Calculated properties

r²SCAN+rVV10 predicts that a film of Cu3NbS4 (110) [P-43m] on Ge2ON2 (110) [Cmc2_1] has an ideal work of separation of 0.71 J/m2 and an interface dipole potential step ΔV of 0.76 eV.

r²SCAN with HSE06 band edges gives Hf vacancy in HfO2 (Pca21) (in the growth that favours it most) an energy of formation for net charge +3 with the electron chemical potential at the VBM of 4.18 eV.

r²SCAN gives the 193Ir Mössbauer spectrum of SrIrIn5 (No. 123) a quadrupole splitting (QS) at the Ir site of 0.06 mm/s.

G0W0@HSE06 predicts that K2CuNbS4 (No. 70) (lattice parameters and atomic positions from r2SCAN+rVV10) has a calculated minimum direct band gap of 3.94 eV.

r²SCAN predicts that Sc2MgAu2Zn2Al (No. 115) has a magnitude of the Au quadrupole coupling constant of 28.7 MHz, a highest NQR transition frequency for Au of 14.7 MHz and an asymmetry parameter of the electric field gradient at Zn of 0.06.

r²SCAN predicts that Gd(SO4)Cl (No. 14) (T = 300 K) has a percentage contribution of four-phonon processes to the scattering of heat-carrying phonons of 8 and a coherence contribution to lattice thermal conductivity in percent of 29.

r²SCAN gives La2NiAu (No. 26) a magnitude of the Au quadrupole coupling constant of 293 MHz and a highest NQR transition frequency for Au of 158 MHz.

r²SCAN predicts that the 197Au Mössbauer spectrum of SrMg3Au3 (No. 176) has a quadrupole splitting (QS) at the Au site of 3.08 mm/s, a principal EFG component Vzz at the Au site of 28.8 ×10²¹ V/m² and an asymmetry parameter of the electric field gradient at Au of 0.22.

r²SCAN predicts that La3Cu3Au (No. 44) has a principal EFG component Vzz at the Au site of 29.8 ×10²¹ V/m², an asymmetry parameter of the electric field gradient at Au of 0.40, a magnitude of the Au quadrupole coupling constant of 394 MHz and a highest NQR transition frequency for Au of 202 MHz.

r²SCAN predicts that the 197Au Mössbauer spectrum of La5AuGe3 (P-62m) has a quadrupole splitting (QS) at the Au site of -0.59 mm/s, a principal EFG component Vzz at the Au site of -5.53 ×10²¹ V/m² and an asymmetry parameter of the electric field gradient at Au of 0.00.

r²SCAN with HSE06 band edges gives a Ti_Sr center in SrTiN2 (No. 129) (optimal growth conditions for forming the defect) (remark: further charges may be stable) an energy of formation for net charge +2 with the electron chemical potential at the VBM of -0.48 eV.

r²SCAN gives CaIrAl6 (No. 123) a principal EFG component Vzz at the Ir site of 6.44 ×10²¹ V/m² and an asymmetry parameter of the electric field gradient at Ir of 0.00.

HSE06 + SOC predicts that BaAl2Te4 (No. 125) has an intrinsic electrical conductivity divided by the relaxation time at 900 K of 1.8e-05 ×10¹⁸ per Ω m s.

r²SCAN + SOC gives Na6TiI8 (No. 166) a Ti orbital moment for magnetization along the c axis of 0.017 μ_B.

HSE06 + SOC gives positive charge carriers (holes) in SrNiO3 (No. 186) a thermopower at room temperature for a doping level of 1e+18 cm⁻³ of 626 μV K⁻¹, a thermopower at room temperature for a doping level of 1e+19 cm⁻³ of 429 μV K⁻¹, a thermopower at room temperature for a doping level of 1e+20 cm⁻³ of 243 μV K⁻¹ and a thermopower at room temperature for a doping level of 1e+21 cm⁻³ of 138 μV K⁻¹.

r²SCAN with HSE06's shift gives a-In0.13Sb0.55Se0.32 (remark: a learned potential made the glass; this method failed a lab check: Tauc gap, between like materials) a calculated Tauc gap of 0.293 eV.